Calculated properties

Lu$_2$TiTa$_2$Ru$_{10}$Sn$_5$ (101) in I4/mmm, #139 | r2SCAN | γ$_{surf}$: 2.2 J/m²
NiTeO4 in P21/c, (010) surface | r2SCAN+U | γ$_{surf}$: 1.2 J/m²
Mn$_3$Fe$_4$Pd (110) in Fmmm, #69 | r2SCAN | γ$_{surf}$: 2.0 J/m²
Ti$_2$Mn$_2$FeAl (010) in Cmcm, #63 | r2SCAN | γ$_{surf}$: 2.2 J/m²
KTlBr4 in Pnna, (101) surface | r2SCAN+rVV10 | γ$_{surf}$: 0.2 J/m²
tetragonal scheelite BiVO4 in I41/a, (112) surface | r2SCAN | γ$_{surf}$: 0.5 J/m²
NaHg$_6$InSi$_4$O$_4$F$_{24}$ (10-1) in C2, #5 | r2SCAN | γ$_{surf}$: 0.4 J/m²
AlCr$_7$O$_{12}$ (0001) in P3, #143 | r2SCAN+U | γ$_{surf}$: 1.7 J/m²